Computed values

We ran HSE06 on B4 N3 P1 (Imm2, #44) (remark: doubtful: it includes the strain energy of another functional's geometry) and found that its energy relative to the composition-weighted average of BN and BP in their Fmm2 forms is 312.6 meV atom⁻¹.